First-principles data

With r²SCAN+rVV10//rev-vdW-DF2, we obtain for SiHN(C(CH₃)(NCH₃))(CH₃)/Ru(0001) (remark: the same calculation in rev-vdW-DF2 missed its lab check) a ΔE_form (ref. CH₄(g), NH₃(g), SiH₄(g), H₂(g)) of 1.26 eV.
With r²SCAN on HSE06 geometries, we obtain for the complex formed by an interstitial nitrogen atom and an interstitial nitrogen atom in 4H-carborundum (4H polytype, charge -1, spin 1/2, about C1 symmetry, nucleus: Si with 4 C at 1.84 to 1.89 Å, 2.52 Å from the atom with the most spin) (remark: this charge is never the stable one; the isotropic part lacks core polarization) an isotropic part of the ²⁹Si hyperfine tensor of -98.4 MHz and a ²⁹Si dipolar hyperfine coupling T (A∥ = a_iso + 2T) of -9.13 MHz.
With LAK + Landauer transport, we obtain for P at the Σ5 (210)[001] symmetric tilt grain boundary in fcc Rh (interstitial, 6.19 solute atoms per nm²) (remark: the same calculation in r2SCAN missed its lab check on pure metals' clean boundaries; may not be converged) a change in specific resistance relative to the clean grain boundary of 0.21 fΩ m², a RA of 0.512 fΩ m², a mean probability of electron backscattering at the interface of 54.9 % and a specific Landauer conductance (per unit area) of 1.072 ×10¹⁵ S/m².
Calculations on Hf₀.₅Zr₀.₅O₂ in the polar orthorhombic Pca2_1 structure with Al replacing 6.25% of the cations and O vacancies on 1.56% (compensating) and 1.56% (uncompensated) of the O sites (no applied stress, one SQS realization with cell contents Hf₁₅Zr₁₅Al₂O₆₂) with r²SCAN+rVV10 yield an effective number of nearest neighbors of O of 3.3 and an average bond length of O of 2.113 Å.
With rev-vdW-DF2, we obtain for H2S adsorbed on bare Au(111) (coverage 0.86 per nm², intact) (remark: the same calculation in r2SCAN+rVV10 missed its lab check; the real surface's reconstruction is left out) an adsorption energy, defined as E(adsorbate/surface) − E(surface) − E(free adsorbate) of -0.45 eV.
Calculations on anatase TiO₂ with 1 Ti replaced by Si in a supercell of 8 formula units (stress-free P4̄2m crystal, ideal anatase frame, a no longer than b) with DFT (PBEsol) (remark: the same calculation in r2SCAN+rVV10 missed its lab check) yield a soft-mode frequency ωs in the a direction of 260 cm-1, an ω_soft (E ∥ b) of 260 cm-1, a wavenumber of the soft transverse optical phonon polarised along c of 231 cm-1, an a-axis soft-mode contribution normalized to the a-axis ionic dielectric constant of 0.29, a relative contribution of the soft mode to the lattice dielectric constant along b of 0.29 and a relative weight of the soft mode in the phonon part of the permittivity (E ∥ c) of 0.12.
Calculations on the reaction O-H* + Ru(tmm)(CO)3 → O-Ru(CO)3(tmm·H)* (Ru(tmm)(CO)3 = tricarbonyl(trimethylenemethane)ruthenium) at a full inhibitor layer of (dimethylamino)trimethylsilane (bound by SiMe3(NMe2) + H* → SiC3H9* + C2H7N; 2.7 per nm²) on a-Al₂O₃ with a surface OH coverage of 7.2 per nm² (simulation cell cross-section 1.11 nm²) with rev-vdW-DF2//r²SCAN+rVV10 (remark: not checked against measurements; one patch of a glass that a learned potential made; the slab has a lower form) yield a ΔE‡ relative to the separated reactants of 2.35 eV, an Ea from the adsorbed state of 2.92 eV, a shift of the transition-state energy by the inhibitor, inhibited less uninhibited surface, each at its best site of 1.65 eV and a ΔE_rxn (separated reactants → adsorbed products) of 1.56 eV.
With scalar-relativistic MP2, we obtain for an isolated pair of neutral Al and Tc atoms (lowest electronic state found, spin-unrestricted) (remark: less sure, as one determinant describes the pair poorly; unlike r2SCAN's) a net number of unpaired electrons at 1.5 Å of 2.
With LDA on rescaled PBEsol geometries, we obtain for the square-microfaceted, densely packed step (type A) on the (111) surface, terminated by N atoms, of titanium mononitride in Fm3̄m, No. 225 (single-height step on vicinal (223) with 12.0 Å wide terraces, no reconstruction, PBEsol lowest-energy edge at midpoint chemical potentials, minimum coordination number 3 at N, N-deficient by 0.33 atoms per repeat unit with respect to the bulk and terraces) (remark: the same calculation in r2SCAN+rVV10 missed its lab check; the unreconstructed terrace may be unstable against steps) an E_step per period (μ halfway between the pure-element limits) of -956 meV, a step energy per unit length at chemical potentials midway between the pure-element limits of -323.3 meV/Å, a formation energy per step period at the chemical potential of elemental titanium of -1682 meV and a formation energy per step period at the chemical potential of elemental nitrogen of -230 meV.
With r²SCAN-D4//ωB97X-D3(BJ), we obtain for gaseous NiOF (name: fluorooxonickel) (remark: not checked against measurements) an EA (vertical) of 2.99 eV, an adiabatic EA of 3.00 eV and a vertical detachment energy of the anion of 3.11 eV.
Calculations on an In atom (bonded to 5 O; 3.69 Å from the defect) at interstitial H (charge +1; as a hydroxyl; nearest metals Ga at 2.4 Å, Ga at 2.6 Å, Zn at 2.7 Å, Zn at 2.9 Å and In at 3.2 Å) in reduced-density amorphous InGaZnO₄ (ρ = 4.75 g cm⁻³) with LAK on r²SCAN geometries (remark: such values missed their lab check, which had only other elements; a learned potential made the glass; the sign means little, as η is near 1) yield a ¹¹⁵In quadrupole coupling C_Q (eQV_zz/h) of -273 MHz.
Calculations on the reaction 2 As (top layer) → As2(g) + a dimer vacancy (desorption of a group V dimer) at the two atoms of one dimer (bare As and bare As) on clean germanium (001) surface with a 2×1 reconstruction (periodic surface cell, 2.56 nm²) with r²SCAN+rVV10 yield a change in the reaction energy on including ZPE, with the products fully separated of -0.06 eV.
With harmonic transition-state theory on RPBE//rev-vdW-DF2, we obtain for the reaction Mo((CH3)3CN)2(N(CH3)2)2* → Mo(CH3C(CH2)(CH3)N)((CH3)3CN)(N(CH3)2)2* + H* on Mo(110) precovered with 4.6 H per nm² (cell cross-section 1.75 nm^2) (remark: may be too fast, as any rise to the separated fragments isn't counted) a log10 of the forward rate constant in s⁻¹ at 200 °C of 3.8, a log10 of the forward rate constant in s⁻¹ at 300 °C of 5.4, a log10 of the forward rate constant in s⁻¹ at 400 °C of 6.4 and a log10 of the reactive sticking coefficient at 300 °C, neglecting site blocking by the layer of -15.6.
Calculations on the reaction O-H* + InMe3 → O-InMe2* + CH4 (first ligand exchange) on hydroxylated wurtzite ZnO(0001), OH_br density = 5.6 nm⁻² (br = bridging) (periodic surface cell, 1.08 nm²) with HSE06-D3(BJ)//r²SCAN+rVV10 (remark: not checked against measurements; the polar slab has an unscreened field) yield an energy of adsorption before reaction, with negative values for bound states of -1.46 eV, a net reaction energy including product desorption, from separated reactants to separated products of -1.97 eV, a reaction energy from separated reactants to separated products, best site found of -2.05 eV, a reaction energy from separated reactants to adsorbed products, before desorption of -2.24 eV and an energy cost of desorbing the gaseous product from the surface of 0.27 eV.
With r²SCAN+rVV10, we obtain for the removal of one surface atom as GeCl(g) on germanium (100) surface, initially bare with p(2×2) buckled dimers, after adsorption of 1.6 × 10¹⁴ HCl molecules/cm² (1.28 nm^2 surface supercell) (remark: not checked against measurements; an upper bound) an E_rem, lowest value among the sites found, any ligands sourced from the surface of 4.90 eV.
With PBE0-D3(BJ)/SMD//B3LYP-D4, we obtain for the aqueous cleavage of the Si-N bond of Si(OH)-NH at a corner of the cage Si4(NH)6, whose other corners bear H (a cluster model of silicon nitride) by water (3 further explicit waters, in pure water, direct path with no adduct) (remark: this method missed its lab check; ωB97M-V's Si-N barriers are far below those from measured etch rates) a Gibbs free energy barrier at 25 °C (largest rise from the reactants or any preceding minimum) of 56.0 kJ mol⁻¹ and a decadic logarithm of the Eyring–Polanyi rate per bond in s⁻¹ at 25 °C in neat water of 3.0.